Calculated properties

[r2SCAN] Cu3Mo2O9 (Pnma), (102) surface (remark: may be polar): surface energy = 0.4 J m⁻²
[r2SCAN] Ca6Sn2NF (No. 225), (111) facet (remark: may be polar): surface energy = 0.8 J m⁻²
[r2SCAN] Zr2MnFe3 (No. 166), (10-14) facet: surface energy = 2.4 J m⁻²
[r2SCAN] HfNb2Mo (No. 225), (100) facet: surface energy = 2.3 J m⁻²
[r2SCAN] Y4Rh9Si5 (R-3m), (10-14) surface: surface energy = 1.8 J m⁻²
[r2SCAN+rVV10] AsN9 (No. 14), (11-1) facet: surface energy = 0.2 J m⁻²
[r2SCAN+rVV10] Li2ZnSnS4 (I-42m), (001) surface (remark: may be polar): surface energy = 1.4 J m⁻²
[PBEsol] Cu2ZrSn (No. 194), (10-13) facet: surface energy = 1.6 J m⁻²
[r2SCAN] LiSrAs (No. 62), (100) facet: surface energy = 0.8 J m⁻²
[r2SCAN] RhTa11N12 (No. 5), (001) facet: surface energy = 2.6 J m⁻²
[r2SCAN+rVV10] ScAu2 (No. 139), (211) facet: surface energy = 1.8 J m⁻²
[r2SCAN] Zr5Sn3O (P63/mcm), (10-11) surface: surface energy = 1.5 J m⁻²
[r2SCAN+rVV10] AgCd2AlS4 (No. 121), (101) facet (remark: may be polar): surface energy = 0.8 J m⁻²
[r2SCAN] SmAlGe2O7 (No. 14), (100) facet: surface energy = 1.1 J m⁻²
[r2SCAN] Er3Zn7Ga4 (C2/m), (100) surface: surface energy = 1.3 J m⁻²
[r2SCAN] LuAcO3 (No. 62), (100) facet: surface energy = 1.2 J m⁻²
[r2SCAN] Ti4VSi3 (I4/mcm), (100) surface: surface energy = 2.5 J m⁻²
[LDA] Ba3O (No. 67), (001) facet: surface energy = 0.2 J m⁻²
[r2SCAN] H-type La2Si2O7 (P-1), (100) surface: surface energy = 0.8 J m⁻²
[r2SCAN] MoSi2-type Au2Al (No. 139), (001) facet: surface energy = 1.2 J m⁻²
[r2SCAN+rVV10] HfTaN2 (P4/mmm), (110) surface: surface energy = 1.7 J m⁻²
[r2SCAN] Ti3GeO8 (No. 65), (100) facet: surface energy = 0.7 J m⁻²
[r2SCAN] Gd3AuO6 (No. 2), (1-10) facet: surface energy = 0.9 J m⁻²
[r2SCAN] BaAg4Ga2 (No. 139), (100) facet (remark: perhaps lowered by a distortion): surface energy = 0.6 J m⁻²